DFT results

Calculations on a perovskite cell of 8 CaTiO3 units with co-substitution of 1 Ti by Zn and 2 Ca by La (most favorable arrangement found, cell and ions relaxed, space group P1, referred to pseudo-cubic axes a ≤ b ≤ c) with r2SCAN+rVV10 (remark: not checked against measurements; the perovskite cell's tilts and polarity may come from its cation order) yield an average M–X–M angle between connected octahedra of 154.5 deg and a largest departure of a unit-cell angle from 90° of 0.8 deg.